Simulation summary

According to r2SCAN, MgPdSi (F$\bar{4}$3m, #216) has a ρ of 5.05 g/cm³, an energy above the convex hull of competing phases of 160 meV per atom, a cohesive energy of 3.90 eV/atom and a density of states at the Fermi level of 0.43 per eV per atom. According to r2SCAN, CaAlF5 (P21/m) has a ρ of 2.88 g/cm³ and a cohesive energy of 5.44 eV/atom.